Computed values

(110)-oriented Nb4FeP surface (I422, tetragonal)
functional: r2SCAN
surface formation energy: 2.62 J m-2

(010)-oriented Au2Ge surface (Cmmm, orthorhombic)
functional: r2SCAN
surface formation energy: 0.39 J m-2

(010)-oriented Hf3TaGa2 surface (Fmm2, orthorhombic)
functional: r2SCAN
surface formation energy: 2.47 J m-2

(110)-oriented Al4GeSb2Se surface (I-42m, tetragonal)
functional: r²SCAN+rVV10
surface formation energy: 0.77 J m-2

(100)-oriented C6H12O surface (Pc, monoclinic)
functional: r²SCAN+rVV10
surface formation energy: 0.10 J m-2

(001)-oriented orthorhombic perovskite YInO3 surface
functional: r2SCAN
surface formation energy: 1.42 J m-2

NbBO4 (I41/amd), (101) surface
functional: r2SCAN
surface formation energy: 0.90 J m-2

Cu2GaTe3 (Imm2), (100) surface
functional: r²SCAN+rVV10
surface formation energy: 0.56 J m-2

(10-11)-oriented Hf3V2Ge3 surface (P6_3/mcm, hexagonal)
functional: r2SCAN
surface formation energy: 2.14 J m-2

(114)-oriented chalcopyrite MgGeSb2 surface
functional: r²SCAN+rVV10
surface formation energy: 0.65 J m-2

BiNiO4 (I41md), (111) surface
functional: r²SCAN+U+rVV10
remark: may be polar
surface formation energy: 1.18 J m-2

(100)-oriented IrZn16Sn15As24N8 surface (P1, triclinic)
functional: r2SCAN
surface formation energy: 0.69 J m-2

ScRu2 (P63/mmc), (11-23) surface
functional: r²SCAN+rVV10
surface formation energy: 2.72 J m-2

(331)-oriented Rh2FeSn surface (Fm-3m, cubic)
functional: r2SCAN
surface formation energy: 1.52 J m-2

Y2IrGe2 (C2/m), (001) surface
functional: r2SCAN
surface formation energy: 1.14 J m-2

(110)-oriented Sc12MgCo5 surface (Immm, orthorhombic)
functional: r2SCAN
surface formation energy: 1.29 J m-2